DFT results

formula; space group; case; functional; remark; top zone-centre optical mode [cm-1]
GdAgPb; P6₃/mmc; -; PET-OMat-S (machine-learned potential); without LO-TO splitting; 142
ordered Ba₃Ge₀.₅Sn₀.₅O; P4/mmm; -; SevenNet-0 (machine-learned potential); without LO-TO splitting; 282
BiSbSeTe2; R3m; -; PBEsol+D3(BJ); without LO-TO splitting; 176
GaBP2; R3m; +1.6% biaxial strain in the (0001) plane; PBEsol+D3(BJ); without LO-TO splitting; 732